Calculated properties

We ran DFT (PBEsol) on NaAgCdSeS (space group #156) ((3,3) superlattice) and found that its heat of formation is -0.6 eV/atom.
We ran RPA@r2SCAN on B19′ NiTi (remark: doubtful: it includes the strain energy of another functional's geometry) and found that its heat of formation is -0.4 eV/atom. In the lab, NiTi (phase not stated) shows a formation enthalpy of -16.05 kcal/mol, or -0.348 eV/atom (298 K).
When Bi₂O₃ (space group #164) is calculated with r2SCAN meta-GGA, the heat of formation is -1.2 eV/atom. When Bi2O3 (monoclinic, P21/c) is measured, the formation enthalpy is -574 kJ/mol (298 K).
We ran r2SCAN meta-GGA on Sr2Y2O4IBr (space group P4mm) (1 + 1 superlattice) and found that its heat of formation is -3.1 eV/atom.
When PdAuIn₃ (space group #10) ((1,1) superlattice) is calculated with PET-OMat-S (machine-learned potential), the heat of formation is -0.3 eV/atom.
When Ti₂Pd₂SiGe (space group #31) is calculated with HSE06 hybrid DFT, the heat of formation is -0.9 eV/atom.
We ran PET-MAD-S 1.6 (machine-learned potential) on ZrTiTe₂ (space group #187) ((2,2) superlattice) and found that its heat of formation is -0.9 eV/atom.
We ran r2SCAN meta-GGA on NbAl (space group #123) and found that its heat of formation is -0.3 eV/atom.
When BaSrCaMg (space group #25) ((3,3) superlattice) is calculated with r2SCAN meta-GGA, the heat of formation is 0.0 eV/atom.
When Nb₂Ti₂MoWCo₂ (space group #28) ((2,2) superlattice) is calculated with PET-OMat-S (machine-learned potential), the heat of formation is -0.1 eV/atom.
When LiHg₂InSe₂S₂ (space group #5) ((1,1) superlattice) is calculated with rSCAN, the heat of formation is -0.7 eV/atom.
When NaAgCdSe₂ (space group #156) is calculated with HSE06 hybrid DFT, the heat of formation is -0.7 eV/atom.
When Hf4Co2NiPd (space group Pmm2) (1 + 1 superlattice) is calculated with DFT-LDA (remark: doubtful: it includes the strain energy of another functional's geometry), the heat of formation is -0.5 eV/atom.
When CVMo (space group #156) ((1,1) superlattice) is calculated with HSE06 hybrid DFT (remark: doubtful: it includes the strain energy of another functional's geometry), the heat of formation is -0.4 eV/atom.
We ran PET-MAD-S 1.6 (machine-learned potential) on BaAuSn (space group #62) and found that its heat of formation is -0.8 eV/atom.
When Ni₂GaSnAl (space group #13) ((2,2) superlattice) is calculated with HSE06 hybrid DFT, the heat of formation is -0.4 eV/atom.
When CoNi3Se4 (space group P-43m) is calculated with DFT (PBEsol), the heat of formation is -0.3 eV/atom.
When Y₃PAs₂ (space group #139) is calculated with HSE06 hybrid DFT, the heat of formation is -1.8 eV/atom.
We ran r2SCAN meta-GGA on CsRbCd2SbBi (space group Pmm2) (1 + 1 superlattice) and found that its heat of formation is -0.5 eV/atom.
When NiAs-type IrSn is calculated with DFT (PBEsol), the heat of formation is -0.2 eV/atom.
When Ni₄GeSi (space group #123) is calculated with DFT (PBEsol), the heat of formation is -0.3 eV/atom.
We ran DFT (PBEsol) on SrCaAu2Zn2 (space group P21/c) (2 + 2 superlattice) and found that its heat of formation is -0.6 eV/atom.
We ran DFT-LDA on NaRhSe₂ (space group #166) (remark: doubtful: it includes the strain energy of another functional's geometry) and found that its heat of formation is -0.7 eV/atom.
When WIr₂Pt₂ (space group #83) ((1,1) superlattice) is calculated with r2SCAN-L (remark: doubtful: it includes the strain energy of another functional's geometry), the heat of formation is -0.1 eV/atom.
When HfTiW₄N₂ (space group #11) ((2,2) superlattice) is calculated with r2SCAN meta-GGA, the heat of formation is -0.8 eV/atom.
When Mn₄Co₂SnSi (space group #115) ((2,2) superlattice) is calculated with MACE-MPA-0 (machine-learned potential), the heat of formation is -0.2 eV/atom.
When ZrSnSSe₃ (space group #8) is calculated with r2SCAN+D3(BJ), the heat of formation is -1.0 eV/atom.
When TlF (space group #63) is calculated with OFR2 (remark: doubtful: it includes the strain energy of another functional's geometry), the heat of formation is -1.7 eV/atom. In experiments on TlF (distorted NaCl), the formation enthalpy is -326 kJ/mol.
When Hf2Ga (space group I4/mcm) is calculated with MS-B86bl (remark: doubtful: it includes the strain energy of another functional's geometry), the heat of formation is -0.4 eV/atom.
We ran r2SCAN meta-GGA on Ag₄PtAu (space group #164) ((4,4) superlattice) and found that its heat of formation is 0.0 eV/atom.
When TaIr₅ (space group #12) is calculated with HSE06 hybrid DFT, the heat of formation is -0.4 eV/atom.
When BaAu₃Ga (space group #107) is calculated with DFT (PBEsol), the heat of formation is -0.5 eV/atom.